Calculated properties

We ran r2SCAN on substitutional H on the N site at a perfect basal ⟨a⟩ screw dislocation in gallium nitride (GaN) (P63mc) (Burgers vector 1/3⟨11-20⟩, line along ⟨11-20⟩, core structure: shuffle set, in the middle of a six-membered ring, one defect per 12.7 Å of line) and found that its distance from H to its nearest atom (at the core, charge +2) is 1.73 Å, its Löwdin charge of H (at the core, charge +2) is -0.13 e, its distance of its best site from the core's centre (charge +2) is 2.4 Å and its excess Voronoi volume of its best site in the clean core (charge +2) is 0.4 %.